C4H12Br4FeAs [#216] / rVV10 / theoretical energy band gap 0.98 eV
Ga4AlInN6 [#146], biaxial ε_∥ = +2%, (11-20) plane / HSE06 / theoretical energy band gap 2.73 eV
CuAu-ordered GaP0.5As0.5, biaxial ε_∥ = -2%, (001) plane / GW (G₀W₀@PBE) / theoretical energy band gap 1.52 eV [measured: unstrained GaP0.5As0.5 (alloy, F-43m): band gap = 2.05 eV]
RbMnBiCl6 [#149], in the unit cell of CsMnBiCl6 / r²SCAN / theoretical energy band gap 3.59 eV